Computed values

compound	symmetry	case	theory	N(E) within ~0.2 eV of EF [states/eV per atom]
Ag₂Al(010) slab	P2₁/m, monoclinic	t_film = 8.9 Å	hybrid DFT (HSE06)	0.253